DFT results

InGaZnO4 in a low-density amorphous state at 4.75 g/cm³, In atom (neighbours O at 2.05, 2.07, 2.10, 2.13 and 2.22 Å; nearest metal Zn at 3.10 Å), no defects, quench #4 | r2SCAN (remark: not checked against measurements; a learned potential made the glass) | initial-state chemical shift of the In 1s binding energy from its mean in the defect-free film: -0.27 eV